Computed values

AsS2 (C2/m)
functional: r2SCAN+D3(BJ)
As-site bond length averaged over the 5 nearest neighbours: 2.530 Å